First-principles data

Compound & System & Method & Remark & Result \\
\hline
excess oxygen atom in a-Ti38B25N37 & ZPE-uncorrected, 1.82, 1.85 and 1.91 Å from nearby titanium atoms, at the highest TS of one cell's lowest-barrier percolating path & PBEsol on rescaled r²SCAN geometries & not checked against measurements; for H in metallic glasses such barriers are mostly above the measured ones; a learned potential made the glass & activation energy for permeation per atom relative to triplet O2 gas -0.77 eV \\
excess carbon atom in a-Ir45Ta55 & one simulation cell, top saddle of the lowest-energy percolating diffusion path, with Ir at 1.99 Å, Ta at 2.06 Å and Ta at 2.12 Å, ZPE neglected & RPBE on rescaled r²SCAN geometries & not checked against measurements; for H in metallic glasses such barriers are mostly above the measured ones; a learned potential made the glass & activation energy for permeation per atom, referenced to carbon in diamond 1.34 eV; Ea for diffusion 2.87 eV \\
an extra F atom in amorphous Ru70Ta30 & in one cell, at the highest saddle of the easiest endless path, with nearby atoms Ru 2.06, Ta 2.07, Ru 2.17, Ta 2.61 Å away, without zero-point energy & PBEsol on rescaled r²SCAN geometries & not checked against measurements; an unconverged hop may be higher; for H in metallic glasses such barriers are mostly above the measured ones; a learned potential made the glass & Ea for permeation from F2(g) per atom -0.07 eV; Ea for diffusion 1.75 eV \\
an extra B atom in amorphous Ru50Ta50 & in one cell, at the highest saddle of the easiest endless path, with nearby atoms Ru 1.97, Ru 2.00, Ru 2.00, Ta 2.25, Ru 2.51 Å away, without zero-point energy & RPBE on rescaled r²SCAN geometries & not checked against measurements; a learned potential made the glass & apparent activation energy of permeation per atom, α-rhombohedral B reference 0.84 eV; Ea for diffusion 2.14 eV \\
excess nitrogen atom in a-Al60Ti40 & zero-point energy omitted, average of the model structures & r²SCAN & not checked against measurements; for H in metallic glasses such barriers are mostly above the measured ones; a learned potential made the glass & Ea for permeation from N2(g) per atom -1.00 eV; Ea for diffusion 1.96 eV \\
excess carbon atom in a-Ru70Ta30 & zero-point energy omitted, average of the model structures & r²SCAN & not checked against measurements; for H in metallic glasses such barriers are mostly above the measured ones; a learned potential made the glass & activation energy for permeation per atom, referenced to carbon in diamond 1.13 eV; Ea for diffusion 1.33 eV \\
excess oxygen atom in a-Zr41Si11N48 & one model cell, saddle point controlling the easiest unbounded migration path, neighbouring Zr (2.04, 2.06 Å) and Si (2.36 Å), no ZPE & r²SCAN & not checked against measurements; for H in metallic glasses such barriers are mostly above the measured ones; a learned potential made the glass & activation energy for permeation per atom relative to triplet O2 gas -2.62 eV \\
an extra F atom in amorphous Ru37Ta37N26 & in one cell, at the highest saddle of the easiest endless path, with nearby atoms Ta 2.09, Ta 2.17, N 2.40 Å away, without zero-point energy & RPBE on rescaled r²SCAN geometries & not checked against measurements; for H in metallic glasses such barriers are mostly above the measured ones; a learned potential made the glass & Ea for permeation from F2(g) per atom -0.95 eV; Ea for diffusion 2.57 eV \\
excess helium atom in a-Ti35Si22N43 & in one cell, at the highest saddle of the easiest endless path, with nearby atoms N 1.99, Ti 1.99, N 2.03, Ti 2.30, Ti 2.43 Å away, without zero-point energy & PBEsol on rescaled r²SCAN geometries & not checked against measurements; for H in metallic glasses such barriers are mostly above the measured ones; a learned potential made the glass & Q_perm per atom, from He gas 2.53 eV \\
excess carbon atom in a-Ta50N32O18 & zero-point energy omitted, average of the model structures & PBEsol on rescaled r²SCAN geometries & not checked against measurements; a cell of the glass isn't fully settled; the settled glass's own saddles weren't calculated, which makes the barrier unsure; leaves out a cell with no converged saddle; for H in metallic glasses such barriers are mostly above the measured ones; a learned potential made the glass & activation energy for permeation per atom, referenced to carbon in diamond 2.47 eV \\
excess nitrogen atom in a-Ta50N32O18 & ZPE-uncorrected, 2.01, 2.02 and 2.10 Å from nearby tantalum atoms, at the highest TS of one cell's lowest-barrier percolating path & RPBE on rescaled r²SCAN geometries & not checked against measurements; a cell of the glass isn't fully settled; the settled glass's own saddles weren't calculated, which makes the barrier unsure; exchange with the host's own atoms wasn't searched, and may be easier; for H in metallic glasses such barriers are mostly above the measured ones; a learned potential made the glass & Ea for permeation from N2(g) per atom 0.54 eV \\
excess argon atom in a-TiN & zero-point energy omitted, average of the model structures & RPBE on rescaled r²SCAN geometries & not checked against measurements; leaves out a cell with no converged saddle; for H in metallic glasses such barriers are mostly above the measured ones; a learned potential made the glass & Q_perm per atom, from Ar gas 7.67 eV \\
excess hydrogen atom in a-Ru80P20 & zero-point energy omitted, average of the model structures & r²SCAN & this method missed its lab check on diffusion barriers; for H in metallic glasses such barriers are mostly above the measured ones; a learned potential made the glass & Ea for permeation from H2(g) per atom 0.67 eV; Ea for diffusion 0.66 eV \\
an extra Br atom in amorphous TaN & mean over cells, without zero-point energy & r²SCAN & not checked against measurements; a saddle's energy may be too low, if the glass itself settled; a cell of the glass isn't fully settled; the settled glass's own saddles weren't calculated, which makes the barrier unsure; for H in metallic glasses such barriers are mostly above the measured ones; a learned potential made the glass & Ea for permeation from Br2(g) per atom 5.46 eV \\
excess argon atom in a-Ru50Ta50 & in one cell, at the highest saddle of the easiest endless path, with nearby atoms Ta 2.51, Ta 2.60, Ru 2.66, Ta 2.80, Ru 2.93, Ta 3.19 Å away, without zero-point energy & RPBE on rescaled r²SCAN geometries & not checked against measurements; for H in metallic glasses such barriers are mostly above the measured ones; a learned potential made the glass & Q_perm per atom, from Ar gas 9.16 eV \\
excess bromine atom in a-Ti35Si22N43 & in one cell, at the highest saddle of the easiest endless path, with nearby atoms Ti 2.40, Ti 2.42, Ti 2.44, N 2.57, Ti 2.59, N 2.71, Ti 2.74 Å away, without zero-point energy & r²SCAN & not checked against measurements; a saddle's energy may be too low, if the glass itself settled; for H in metallic glasses such barriers are mostly above the measured ones; a learned potential made the glass & Ea for permeation from Br2(g) per atom 4.62 eV \\
an extra C atom in amorphous W64B20N16 & in one cell, at the highest saddle of the easiest endless path, with nearby atoms W 1.95, W 1.97, W 2.04, W 2.48 Å away, without zero-point energy & PBEsol on rescaled r²SCAN geometries & not checked against measurements; for H in metallic glasses such barriers are mostly above the measured ones; a learned potential made the glass & activation energy for permeation per atom, referenced to carbon in diamond 2.39 eV \\
excess argon atom in a-Ti35Al15N50 & zero-point energy omitted, average of the model structures & RPBE on rescaled r²SCAN geometries & not checked against measurements; a cell of the glass isn't fully settled; the settled glass's own saddles weren't calculated, which makes the barrier unsure; an unconverged hop may be higher; for H in metallic glasses such barriers are mostly above the measured ones; a learned potential made the glass & Q_perm per atom, from Ar gas 7.46 eV \\